Calculated properties

We ran r²SCAN on the (103) tetragonal BaAl$_2$Ge$_2$ surface (space group #139) and found that its workfunction is 3.63 eV.
When the (10-11) hexagonal Li$_2$AcRh$_3$ surface (space group #191) is calculated with r²SCAN, the workfunction is 2.97 eV.
We ran r2SCAN+rVV10 on the (0001) trigonal LiTh$_2$Te$_3$ surface (space group #164) and found that its workfunction is 3.10 eV.
When the (211) surface of Ir3Ge7 (space group Im-3m) is calculated with r²SCAN, the workfunction is 4.71 eV.
When the (010) surface of CsAuSn2 (space group Cmcm) is calculated with r²SCAN, the workfunction is 1.56 eV.
We ran r²SCAN on the (001) orthorhombic Th$_3$CN$_2$ surface (space group #71) and found that its workfunction is 1.98 eV.
When the (11-2) surface of LaP2 (space group P21/c) is calculated with r2SCAN+rVV10, the workfunction is 4.19 eV.
We ran PBE on the (331) fluorite-type AuGa$_2$ surface and found that its workfunction is 4.29 eV.